Calculated properties

Within r²SCAN, Ca2LaCu9 in R-3m, no. 166 is found to have a distance between nearest copper atoms of 2.50 Å, a shortest La–Cu distance of 3.00 Å and a shortest Ca–Cu distance of 3.04 Å.
Within r²SCAN, Sc2Pt5Al in Pbam, no. 55 is found to have a shortest Pt–Al distance of 2.60 Å and a shortest Sc–Pt distance of 2.74 Å.
LaNiPdAs2 in P4/nmm was studied in r²SCAN, where its shortest Ni–As distance equals 2.37 Å, its shortest Pd–As distance equals 2.59 Å and its shortest La–As distance equals 3.20 Å.
NbNi6Zn in P4/mmm, no. 123 was studied in r²SCAN, where its distance between nearest nickel atoms equals 2.50 Å, its shortest Ni–Zn distance equals 2.50 Å and its shortest Nb–Ni distance equals 2.55 Å.